Simulation summary

## wurtzite GaN, Sn_Ga–V_Ga center, N↑ − N↓ equivalent to 2 μB at q = 0 and 1 μB at q = -1
r2SCAN results
remark: such values missed their lab check
photoluminescence linewidth at 0 K for recombination of a conduction-band electron with the defect in charge state 0: 0.31 eV
emission linewidth at 0 K for hole capture by the -1 charge state: 0.34 eV

## O-deficient, Sr-doped monoclinic ZrO2 (P21/c), 3.12% of cation sites holding Sr and 1.56% of O sites empty for charge neutrality, fully relaxed, single Zr31SrO63 SQS
r2SCAN+rVV10 results
effective coordination number (ECN) of Sr: 5.7
average bond length l_av of Sr: 2.398 Å
effective coordination number (ECN) of Zr: 6.6
average bond length l_av of Zr: 2.140 Å
effective coordination number (ECN) of O: 3.4
average bond length l_av of O: 2.143 Å

## (CH3)3CNH2* on W(110)
optB88-vdW//rev-vdW-DF2 results
remark: the same calculation in rev-vdW-DF2 missed its lab check
chemisorption or physisorption energy (negative if bound): -1.46 eV
reaction energy to form it from the gases CH4, NH3 and H2: 1.14 eV

## gaseous Zr(NH2)⁻, triplet, anion of: amidozirconium
PBE0-D3(BJ)//ωB97X-D3(BJ) results
remark: the singlet is spin-contaminated, so the true gap is probably about twice this
relative electronic energy of the singlet (triplet = 0): 0.22 eV

## H at an interstitial site in amorphous In-Zn oxide (In:Zn = 1:5 at. ratio), avg. over sites
DD-PBE0 + transition-state theory with r2SCAN prefactors results
remark: a learned potential made the glass; not checked against measurements
order of magnitude (log10) of the per-second rate at which the proton moves to another O by its lowest-barrier hop at 100 °C, charge state +1: 5.2
order of magnitude (log10) of the per-second rate at which the proton moves to another O by its lowest-barrier hop at 250 °C, charge state +1: 7.4
order of magnitude (log10) of the per-second rate at which the proton moves to another O by its lowest-barrier hop at 400 °C, charge state +1: 8.7

## La2O3 in P-3m1, A-type structure, in tension along [10-10], other stresses relaxed
r2SCAN results
[-12-10] lateral strain at a longitudinal tensile strain of 1%: -0.6 %
[-12-10] lateral strain at a longitudinal tensile strain of 2.5%: -1.5 %
[-12-10] lateral strain at a longitudinal tensile strain of 5%: -2.8 %
[-12-10] lateral strain at a longitudinal tensile strain of 7.5%: -4.0 %
[-12-10] lateral strain at a longitudinal tensile strain of 10%: -5.1 %
[-12-10] lateral strain at a longitudinal tensile strain of 12.5%: -6.0 %

## the gas-phase dissociative ionization e⁻ + C5F10O → (CF3)2CFCO + CF3⁺ + 2 e⁻, parent molecule: perfluoro(3-methyl-2-butanone)
ωB97M-V//ωB97X-D3(BJ) results
thermochemical onset at 0 K: 12.42 eV

## loss of one Cl atom from adsorbed SiClCH₃ to the surface, forming SiCH₃* and Cl*, on Si-terminated TiSi₂ (C54) (111)
harmonic transition-state theory on optB88-vdW//rev-vdW-DF2 results
remark: the same calculation in rev-vdW-DF2 missed its lab check on barriers
log10 of the forward rate coefficient in s⁻¹ at 200 °C: 8.1
log10 of the forward rate coefficient in s⁻¹ at 300 °C: 8.9
log10 of the forward rate coefficient in s⁻¹ at 400 °C: 9.5
common logarithm of the rate constant of the back reaction in s⁻¹ per site, at 300 °C and unit coverages: 10.5

## a-Al2O3 surface covered with fluorine at 7.2 atoms/nm², reaction F* + HfCl4 → Cl* + HfFCl3, lateral cell area 1.11 nm², under 10 Pa of gas
transition-state theory on r2SCAN+rVV10 results
remark: this method missed its lab check on sticking probabilities; a higher saddle may lie on the way; a lower path may exist; includes a rearrangement of the surface; one patch of a glass that a learned potential made; other bonds change too; the saddle may be that of another motion; the slab has a lower form; with estimated vibrations
E_a(from adsorbed state, 250 °C) in the Arrhenius rate law: 0.90 eV
lg(A/s⁻¹) for the forward reaction of the adsorbed reactant, T = 250 °C: 13.0
log10 of the first-order rate constant for reaction of the adsorbed species, in s⁻¹, at 250 °C: 4.3

## Si(111), with one H on each top Si atom, etch step (*Si)2SiCl2 → the surface without it + SiCl2(g) (SiCl2 leaving; once the site has reacted with 1 HCl), 1.15 nm² cell
HSE06-D3(BJ)//r2SCAN+rVV10 results
remark: r2SCAN+rVV10 missed its lab check on desorption
reaction energy including product desorption: 3.39 eV
desorption energy of the volatile product: 0.64 eV

## wurtzite ZnO, S_O–H_i center, charge +1, atom: O with 1 H at 0.98 Å and 3 Zn at 2.03 to 2.07 Å, 1.0 Å from the defect
PBEsol ΔSCF on r2SCAN geometries results
remark: such values missed their lab check
ΔBE(O 1s) vs. defect-free bulk: 1.88 eV

## ZrO2 (polar orthorhombic Pca2₁) doped with Zn on 3.12% of the cation sublattice and charge-balanced by vacancies on 1.56% of O sites, (001) thin film under -2% epitaxial strain, equal biaxial, one Zr31ZnO63 SQS supercell, single-domain, Cartesian 1 along the longest lattice vector of the polar cell, 3 along +P with fluorite as the zero of polarization
r2SCAN+rVV10 results
remark: not checked against measurements; functionals disagree widely
piezoelectric modulus e33: -0.88 C m⁻²

## Mo(CH3C(CH2)(CH3)N)((CH3)3CN) adsorbed on Mo(321)
RPBE//rev-vdW-DF2 results
remark: the same calculation in rev-vdW-DF2 missed its lab check
E_f (vs. Mo(s), CH4(g), NH3(g), H2(g)): 5.55 eV

## Al–ligand bond cleavage on Al-terminated γ-TiAl(110) (Al(CH3CH(CH2)CH3)2F* → Al(CH3CH(CH2)CH3)F* + CH3CH(CH2)CH3*)
harmonic transition-state theory on optB88-vdW//rev-vdW-DF2 results
remark: the same calculation in rev-vdW-DF2 missed its lab check on barriers
log10 of the forward rate coefficient in s⁻¹ at 200 °C: 11.4
log10 of the forward rate coefficient in s⁻¹ at 300 °C: 11.6
log10 of the forward rate coefficient in s⁻¹ at 400 °C: 11.8
common logarithm of the rate constant of the back reaction in s⁻¹ per site, at 300 °C and unit coverages: 10.7
log10 of the reaction probability per gas-surface collision at 300 °C: 0.0

## unimolecular gas-phase decomposition of Ni(OH) to Ni + OH
ωB97M-V//ωB97X-D3(BJ) results
remark: not checked against measurements; the double hybrid and the other functionals disagree
bond dissociation energy at 0 K: 3.44 eV

## amorphous mixed oxide of indium, gallium and zinc in the atomic proportions 5:1:6, O atom (neighbours Zn at 1.97 Å (which has 5 O), Zn at 1.98 Å (3 O), In at 2.06 Å (5 O), Zn at 2.43 Å (4 O); 2.81 Å from the defect) at interstitial H (charge -1; as H on metal; nearest metals Zn at 1.6 Å, Zn at 1.7 Å, In at 2.7 Å, In at 3.4 Å and Ga at 3.6 Å)
r2SCAN results
remark: not checked against measurements; a learned potential made the glass; usually not the lowest form at this charge; includes a lasting rearrangement of the glass; without the cell's charged background, about 0.2 eV higher per unit of positive charge; with the core hole its sign may differ
initial-state chemical shift of the O 1s binding energy from its mean in the defect-free film: -0.50 eV
O 1s BE shift (initial state only, same atom, defective minus pristine): -0.93 eV